First-principles data

Task: estimate the SCAN result for C15 V₂Ta.
Answer: near-Fermi-level density of states (DOS, window half-width ≈ 0.2 eV) 1.511 states/eV per atom

Q: What does PBEsol give for Pt2Pd3 [I4/mmm]?
A: The near-Fermi-level density of states (DOS, window half-width ≈ 0.2 eV) is 1.945 states/eV per atom, the VRH shear modulus G is 64.10 GPa, the VRH Young's modulus is 176.5 GPa, the C11 is 345.7 GPa, the C12 is 166.0 GPa and the C13 is 209.4 GPa.

Task: estimate the v2-sregTM result for Ru4Rh3 [I4/mmm].
Answer: near-Fermi-level density of states (DOS, window half-width ≈ 0.2 eV) 1.089 states/eV per atom

Task: estimate the LDA result for ZnRu₂W [P4/mmm].
Answer: near-Fermi-level density of states (DOS, window half-width ≈ 0.2 eV) 0.529 states/eV per atom and average Fermi velocity 3.916 10⁵ m/s

Task: estimate the PBEsol result for PtPd [Amm2] (same cell size and shape as NiPt).
Answer: near-Fermi-level density of states (DOS, window half-width ≈ 0.2 eV) 1.740 states/eV per atom

Q: What does r2SCAN give for PbMnSc [P4/nmm] (same cell size and shape as ScMnGe)?
A: The near-Fermi-level density of states (DOS, window half-width ≈ 0.2 eV) is 0.566 states/eV per atom, the spin polarisation near the Fermi level is -43.63 % and the largest local magnetic moment (spin contribution) is 3.773 μ_B.

Q: What does rev-vdW-DF2 give for Pt₃S₂Se₂Te₂ [P3m1] (-1.5% uniaxial strain parallel to [11-20])?
A: The near-Fermi-level density of states (DOS, window half-width ≈ 0.2 eV) is 0.315 states/eV per atom, the E_strain is 1.625 meV/atom and the uniaxial tensile stress (negative in compression) is -1.665 GPa.

Q: What does optB88-vdW give for AuUAs₂ [P4/nmm]?
A: The near-Fermi-level density of states (DOS, window half-width ≈ 0.2 eV) is 1.494 states/eV per atom, the spin polarisation near the Fermi level is 72.15 % and the largest local magnetic moment (spin contribution) is 1.947 μ_B.

Task: estimate the PBEsol result for 211 MAX phase AlNb₂C (+3.6% axial strain along [11-20] at fixed cross-section).
Answer: near-Fermi-level density of states (DOS, window half-width ≈ 0.2 eV) 0.418 states/eV per atom, E_strain 17.42 meV/atom and uniaxial tensile stress (negative in compression) 10.66 GPa

Q: What does r2SCAN give for Cu₂Fe₃Pt₃ [Cmmm]?
A: The near-Fermi-level density of states (DOS, window half-width ≈ 0.2 eV) is 0.517 states/eV per atom, the spin polarisation near the Fermi level is -55.60 % and the largest local magnetic moment (spin contribution) is 3.317 μ_B.

Task: estimate the r2SCAN result for PtHf₂Ge [P2₁/m].
Answer: near-Fermi-level density of states (DOS, window half-width ≈ 0.2 eV) 0.547 states/eV per atom

Q: What does vdW-DF3-opt1 give for Li₄PbP₂ [Cmmm]?
A: The near-Fermi-level density of states (DOS, window half-width ≈ 0.2 eV) is 0.371 states/eV per atom.

Q: What does N12 give for InNiMg₅ [P4/mmm]?
A: The near-Fermi-level density of states (DOS, window half-width ≈ 0.2 eV) is 0.381 states/eV per atom.

Q: What does LDA give for half-Heusler CuMgSb ((001) biaxial strain, ε∥ = +3%, ε⊥ = 0)?
A: The near-Fermi-level density of states (DOS, window half-width ≈ 0.2 eV) is 0.165 states/eV per atom, the average Fermi velocity is 6.620 10⁵ m/s, the E_strain is 16.91 meV/atom and the mean biaxial stress (tension positive) is 4.375 GPa.

Q: What does SOGGA give for AgPdLa₂O₆ [R-3]?
A: The near-Fermi-level density of states (DOS, window half-width ≈ 0.2 eV) is 0.736 states/eV per atom.

Task: estimate the r2SCAN-L result for RhTi [P4/mmm] ((001) plane strained biaxially by -1%).
Answer: near-Fermi-level density of states (DOS, window half-width ≈ 0.2 eV) 1.231 states/eV per atom, average Fermi velocity 3.553 10⁵ m/s, E_strain 1.622 meV/atom and mean biaxial stress (tension positive) -2.279 GPa

Q: What does HSE06 give for In₅AuSc [P4/mmm] (-2% uniaxial strain parallel to [001])?
A: The near-Fermi-level density of states (DOS, window half-width ≈ 0.2 eV) is 0.340 states/eV per atom.

Task: estimate the optB86b-vdW result for Mn2SnAl [P4/mmm].
Answer: near-Fermi-level density of states (DOS, window half-width ≈ 0.2 eV) 0.921 states/eV per atom, average Fermi velocity 2.919 10⁵ m/s, spin polarisation near the Fermi level -31.79 % and largest local magnetic moment (spin contribution) 2.264 μ_B

Task: estimate the HSE06 result for CuNiSr₂P₂ [P-6m2].
Answer: near-Fermi-level density of states (DOS, window half-width ≈ 0.2 eV) 0.184 states/eV per atom, VRH shear modulus G 42.64 GPa, VRH Young's modulus 107.6 GPa, C11 146.8 GPa, C12 66.82 GPa and C13 35.23 GPa

Task: estimate the HSE06 result for β-ditantalum nitride ((0001) plane strained biaxially by -0.75%).
Answer: near-Fermi-level density of states (DOS, window half-width ≈ 0.2 eV) 0.261 states/eV per atom, E_strain 2.687 meV/atom and mean biaxial stress (tension positive) -4.097 GPa

Q: What does r2SCAN give for Sc4Au3Cu [P4/mmm]?
A: The near-Fermi-level density of states (DOS, window half-width ≈ 0.2 eV) is 0.633 states/eV per atom.

Task: estimate the r2SCAN result for Ti4TaCrC4 [P3m1].
Answer: near-Fermi-level density of states (DOS, window half-width ≈ 0.2 eV) 0.460 states/eV per atom and spin polarisation near the Fermi level -1.34 %

Q: What does PBEsol give for Zr2Ta3Cr [R-3m]?
A: The near-Fermi-level density of states (DOS, window half-width ≈ 0.2 eV) is 1.537 states/eV per atom.

Q: What does TPSS give for Pd₃YbB₂ [P6/mmm]?
A: The near-Fermi-level density of states (DOS, window half-width ≈ 0.2 eV) is 0.379 states/eV per atom.